Simulation summary

LaPdBi2 in No. 139
functional: r2SCAN+rVV10
number of 5d electrons per lanthanum atom in filled states: 2.1
number of 4f electrons per lanthanum atom in filled states: 0.2
occupied La 4f band center relative to the Fermi level: -1.64 eV
number of 4d electrons per palladium atom in filled states: 9.3
occupied Pd 4d band center relative to the Fermi level: -3.01 eV
number of 6s electrons per bismuth atom in filled states: 1.7